wz-Al$_{0.67}$Sc$_{0.33}$N with a cation-site Ga concentration of 8.33%, stress-free, single Al$_{28}$Sc$_{16}$Ga$_{4}$N$_{48}$ special quasirandom structure, collective polarization reversal through the hexagonal-BN-like intermediate | r2SCAN meta-GGA (remark: the same calculation in r2SCAN+rVV10 missed its lab check; real films switch at far lower fields) | theoretical intrinsic coercivity from the steepest slope of the polarization-reversal path, forward 14.6 MV/cm | intrinsic switching field from the maximum slope of the energy path, backward 14.8 MV/cm